- bare (0001) face of ruthenium, reaction Ru(EtCp)2 → C14H17Ru* + H* (by C-H scission; Ru(EtCp)2 = bis(ethylcyclopentadienyl)ruthenium) at a full inhibitor layer of trimethylamine (bound by NMe3 → C3H8N* + ½ H2; 3.2 per nm²), less one molecule per cell,, lateral cell area: 1.57 nm²: rev-vdW-DF2//r2SCAN+rVV10 (remark: not checked against measurements) transition-state energy referenced to the reactants at infinite separation -0.28 eV, ΔE‡ (from the adsorbed state) 0.54 eV, increase in TS energy caused by the inhibitor, relative to the uninhibited surface, each at its best site 1.56 eV, E(adsorbed products) − E(separated reactants) -0.84 eV